Simulation summary

compound; space group; system; method; remark; isotropic hyperfine coupling constant of ¹⁷⁷Hf [MHz]; ¹⁷⁷Hf anisotropic hyperfine parameter b (A∥ = a + 2b) [MHz]
monoclinic HfO2; P21/c; N on O's site next to Sn on Hf's site, charge +2, spin 1/2, on the O site with 3 Hf at a mean 2.08 Å, about C1 symmetry, nucleus: Hf with 6 O at 2.05 to 2.23 Å and 1 N at 2.24 Å, 2.24 Å from the atom with the most spin; DD-PBE0 on HSE06 geometries; the isotropic part lacks core polarization; -15.1; -0.81